Computed values

Crystal, Space group, Method, Colour CIELAB (L*), Colour CIELAB (a*), Colour CIELAB (b*), Colour CIELAB (C*)
Fe2IrGa, "F-43m, #216", r²SCAN, 81, -3, 16, 16
NH4InI3, Pmm2, r2SCAN+rVV10, 41, -1, -9, 9
Mg2NiIn, "P4/mmm, #123", r²SCAN, 85, 6, -5, 8
MgNi2Sn, Fm-3m, r²SCAN, 70, -5, -7, 9
Sc3PdPt2, "P-3m1, #164", r²SCAN, 76, -6, 38, 38
LaPd2Bi, P63/mmc, r²SCAN, 65, -5, -9, 10
Ta5NbC4, "C2/m, #12", r²SCAN, 77, -1, 3, 3
Zr2Co, "Immm, #71", r²SCAN, 80, 0.00, 2, 2
AuInGa, "P4/nmm, #129", r²SCAN, 87, -3, -7, 8
LaRh2Al3, "P6/mmm, #191", r²SCAN, 73, 1, 0.00, 1
W2Mo, "I4/mmm, #139", r²SCAN, 80, 0.00, 2, 2
TiSiAs, P4/nmm, r²SCAN, 76, -3, -3, 4
SrAu3Ga4, "P4/mmm, #123", r²SCAN, 87, 0.00, 6, 6
Pd12In3Bi, "P4/mmm, #123", r²SCAN, 84, -1, 1, 1
Y2CoGaC, "P4/mmm, #123", r²SCAN, 77, -1, 1, 2
AcNiGa2, "Cmmm, #65", r²SCAN, 74, 2, 5, 5